DFT results

Q: What does RPBE give for the intermetallic Hf12Ti9Mo4Sn15(0001) surface (P63/mcm) (remark: relaxed again to a volume 9% larger than its try's)?
A: The RPBE ΔE_ads(*Cl) is -2.24 eV, the ΔE_OH* (RPBE) is -2.01 eV and the relative adsorption energy Ead(Cl) − Ead(OH) at the RPBE level is -0.23 eV.